## Ga3AlPAs3 (space group P3m1)
r2SCANh results
calculated smallest direct gap: 1.787 eV

## BaSrAu2Si4P6 (space group Pm)
HISS results
bulk modulus: 46 GPa

## TlBiS2 (space group R3m)
SCAN results
energy of formation: -0.4 eV per atom

## Ag2ZnTiTe4 (space group I-4)
r2SCAN+SOC results
calculated band gap: 0.6 eV

## MgHf2Sn (space group P4/mmm)
DFT (PBEsol) results
remark: without LO-TO splitting
top optical phonon: 267 cm⁻¹

## chalcopyrite BeSiN2 (space group I-42d)
HSE06 hybrid DFT results
calculated smallest direct gap: 4.964 eV

## Hg3ZnSe4 (space group R3m), +1% equibiaxial strain in (11-20)
DFT (PBEsol) results
remark: without LO-TO splitting
top optical phonon: 209 cm⁻¹

## Mg4HfSnO8 (space group F-43m)
PET-OMat-S (machine-learned potential) results
lowest optical phonon at the zone centre (negative if imaginary): 128.6 cm⁻¹
mean lattice thermal conductivity at 300 K: 13.38 W/(m K)
mean lattice thermal conductivity at 300 K with a single isotope of each element: 13.61 W/(m K)

## Sr3Sc4O9 (space group R3)
rigid-ion Morse (force field) results
remark: doubtful
volume: 14 Å³ per atom

## Cd5S2Se3 (space group R-3m)
r2SCAN meta-GGA results
volume: 22 Å³ per atom

## NiAg4 (space group I4/m)
PET-OMat-S (machine-learned potential) results
volume: 16 Å³ per atom

## Cu2GeS2Te (space group Imm2), uniaxially strained by +2% along [010], zero transverse strain
SevenNet-l3i5 (machine-learned potential) results
energy relative to the unstrained cell: 2.577 meV/atom
uniaxial stress, positive in tension: 1.905 GPa

## Ta2NbN3 (space group P-62c)
OFR2 results
density of states within about 0.4 eV of the Fermi level: 0.130 states/eV per atom
energy of mixing from TaN and NbN in the P-62m structure: -1.349 meV/atom

## AgCuSc2S4 (space group I-42m)
HSE06 hybrid DFT results
calculated band gap: 2.5 eV

## MgCu2GeTe3Se (space group Cm)
DFT (PBEsol) results
shear modulus (Hill average): 20.33 GPa
Young's modulus (Hill average): 54.20 GPa
highest zone-centre vibration of the computed cell: 270.9 cm⁻¹
energy of mixing from MgCu2GeSe4 and MgCu2GeTe4 in the I-42m structure: 7.277 meV/atom
Poisson's ratio (Hill average): 0.333
longitudinal speed of sound in a polycrystal: 3.879 km/s

## A15 Mo3Ir, under uniaxial strain of -1% in the [111] direction
mBEEF results
volume: 15 Å³ per atom

## SrInAgSe3 (space group Cmcm)
DFT (PBEsol) results
remark: without LO-TO splitting
top optical phonon: 181 cm⁻¹

## B2CSe (space group I-42d), on the lattice of B2CS
r2SCAN meta-GGA results
remark: without LO-TO splitting
top optical phonon: 1109 cm⁻¹

## RuNi8 (space group I4/mmm)
MACE-MPA-0 (machine-learned potential) results
energy of formation: 0.0 eV per atom

## AgHg2AlTe4 (space group I-42m), at 1.5 GPa
HSE06 hybrid DFT results
calculated band gap: 1.0 eV

## Nb3CrC4 (space group Pm-3m), -2% equibiaxial strain in (001)
r2SCAN meta-GGA results
density: 7.483 g/cm³
mean distance to the nearest neighbour: 2.171 Å
shortest distance from Nb to its first shell of neighbours: 2.171 Å
longest distance from Nb to its first shell of neighbours: 2.230 Å
strain normal to the (001) plane: 0.690 %

## C40 titanium disilicide (space group P6222)
HISS results
lowest optical phonon at the zone centre (negative if imaginary): 153.8 cm⁻¹

## TlInSeCl6 (space group I-4), -2.4% uniaxial strain along [001], other dimensions held
DFT (PBEsol) results
remark: without LO-TO splitting
top optical phonon: 295 cm⁻¹

## TiBr2 (space group R3m)
PBEsol+DMFT results
calculated band gap: 0.5 eV

## Sr2PtH4 (space group I4/mmm)
DFT (PBEsol) results
remark: doubtful
static permittivity: 16

## Mn2CoZn (space group P4mm)
r2SCAN meta-GGA results
remark: doubtful: two programs disagree under PBEsol
lowest optical phonon at the zone centre (negative if imaginary): 166.1 cm⁻¹

## SrThBr6 (space group R-3), -2% equibiaxial strain in (0001)
PET-OMat-S+D3(BJ) (machine-learned potential) results
energy relative to the unstrained cell: 2.343 meV/atom
mean in-plane stress, positive in tension: -0.551 GPa

## ScAl2CNO (space group R-3m), under uniaxial strain of +1.5% in the [11-20] direction
r2SCAN meta-GGA results
lattice constant a: 3.232 Å
lattice constant c: 44.22 Å
density: 3.481 g/cm³
mean distance to the nearest neighbour: 1.965 Å
shortest distance from O to its first shell of neighbours: 1.852 Å
longest distance from O to its first shell of neighbours: 1.852 Å

## In2GaAl2As5 (space group I-4m2), cell parameters taken from In2GaAl2P5
evGW@r2SCAN results
calculated smallest direct gap: 1.837 eV

## CdZn4S3Te2 (space group R3m)
HISS results
calculated band gap: 1.7 eV

## Sn6SiC (space group P3m1)
HSE06 hybrid DFT results
calculated band gap: 0.0 eV

## Ga3Al2P2Sb3 (space group R3m)
HISS results
calculated smallest direct gap: 1.269 eV